Computed values

Sr4Mg3Al5 (P63/mmc); DFT (r2SCAN); maximum ρλ over the transport axes: 44.8 ×10⁻¹⁶ Ω m²